Formula	System	Functional	Remark	Total electron-impact ionization cross section at 10 eV [Å²]	Total electron-impact ionization cross section at 12 eV [Å²]	Total electron-impact ionization cross section at 15 eV [Å²]	Total electron-impact ionization cross section at 20 eV [Å²]	Total electron-impact ionization cross section at 30 eV [Å²]	Total electron-impact ionization cross section at 50 eV [Å²]
gaseous GaH3(py)	name: trihydrido(pyridine)gallium	binary-encounter-Bethe (BEB) theory on Hartree-Fock orbitals with an ωB97M-V threshold	not checked against measurements	0.0852	0.929	2.67	5.78	10.5	14.6
gaseous B(OH)	name: hydroxoboron	binary-encounter-Bethe (BEB) theory on Hartree-Fock orbitals with an ωB97M-V threshold	not checked against measurements	0.00348	0.310	0.735	1.42	2.50	3.39
gaseous BCl(OH)	name: chloro(hydroxo)boron	binary-encounter-Bethe (BEB) theory on Hartree-Fock orbitals with an ωB97M-V threshold	not checked against measurements	0.144	0.341	0.897	2.25	4.33	6.11
gaseous Te(CF3)2	name: bis(trifluoromethyl)tellurium	binary-encounter-Bethe (BEB) theory on Hartree-Fock orbitals with an ωB97M-V threshold	not checked against measurements	0.0738	0.508	1.27	2.59	5.98	9.82
gaseous SiHFCl	name: chlorofluorosilyl radical	binary-encounter-Bethe (BEB) theory on Hartree-Fock orbitals with an ωB97M-V threshold	not checked against measurements	0.0934	0.307	0.870	2.33	4.63	6.55
gaseous AlH3(NMe3)	name: trihydrido(trimethylamine)aluminium	binary-encounter-Bethe (BEB) theory on Hartree-Fock orbitals with an ωB97M-V threshold	not checked against measurements	0.0898	0.971	2.45	5.66	10.3	13.9
gaseous Ta(NtBu)F2	name: (tert-butylimido)difluorotantalum	binary-encounter-Bethe (BEB) theory on Hartree-Fock orbitals with an ωB97M-V threshold	not checked against measurements; Hartree-Fock's electronic state may differ from DFT's	0.178	0.686	1.92	5.39	11.2	16.3
gaseous AlH2(NHtBu)	name: (tert-butylamido)dihydridoaluminium	binary-encounter-Bethe (BEB) theory on Hartree-Fock orbitals with an ωB97M-V threshold	not checked against measurements	0.170	0.568	2.06	5.84	11.3	15.6
gaseous Ga(O)H	name: hydridooxogallium	binary-encounter-Bethe (BEB) theory on Hartree-Fock orbitals with an ωB97M-V threshold	not checked against measurements	0.00693	0.385	1.09	2.23	3.71	4.99
gaseous Ga(vinyl)3	name: trivinylgallium	binary-encounter-Bethe (BEB) theory on Hartree-Fock orbitals with an ωB97M-V threshold	not checked against measurements	0.0874	1.17	3.15	6.80	12.2	16.6
gaseous BMe2(NHtBu)	name: (tert-butylamino)dimethylborane	binary-encounter-Bethe (BEB) theory on Hartree-Fock orbitals with an ωB97M-V threshold	not checked against measurements	0.0960	0.407	1.77	6.27	13.1	18.9
gaseous Hf(OiPr)4	name: tetraisopropoxohafnium	binary-encounter-Bethe (BEB) theory on Hartree-Fock orbitals with an ωB97M-V threshold	not checked against measurements; Hartree-Fock's electronic state may differ from DFT's	0.205	0.954	3.73	12.2	25.7	37.7